First-principles data

ordered Na0.5Li0.5S (I-4m2) by PBEsol → calculated density 1.559 g/cc, mean nearest-neighbour (NN) spacing 2.381 Å, Li–neighbour distance averaged over the 4 closest atoms 2.656 Å, Na–neighbour distance averaged over the 4 closest atoms 2.656 Å
HfWO4 (P4/nmm), (100) surface, 7.1 Å thin film by PBEsol (remark: doubtful: the cells may differ in a second way, such as a distortion that only some of them made, so their differences needn't come from the stated change) → D(E) averaged from about 0.2 eV below to about 0.2 eV above E_F 0.290 states/eV per atom
Nb4Ni (Fmmm), (010) surface, 8.6 Å thin film by PBEsol → D(E) averaged from about 0.2 eV below to about 0.2 eV above E_F 1.122 states/eV per atom
Mg3SSe2 (Cc) by r2SCAN+rVV10 (remark: doubtful) → directionally averaged hole effective mass (harmonic mean) 0.642 m₀
Sr2CoNbO6 (Fm-3m), neutral lithium at an interstitial site, supercell size: 40 atoms by PBEsol → theoretical energy gap between occupied and unoccupied states 0.000 eV
MnCu2Al Heusler alloy by HSE06 (remark: doubtful: it includes the strain energy of another functional's geometry) → ΔH_f -0.18 eV/atom
BaAgInP2 (C2/m), (001) surface, 9.1 Å thin film by r2SCAN+D4 → theoretical band gap 0.73 eV
Fe5CoNi4 (P4/mmm) by PET-OMat-S (machine-learned potential) → arithmetic mean of the Voigt and Reuss shear moduli 73.49 GPa, VRH-averaged elastic modulus E 191.4 GPa, elastic constant C11 301.0 GPa, elastic constant C12 34.63 GPa, elastic constant C13 135.0 GPa, elastic constant C33 249.7 GPa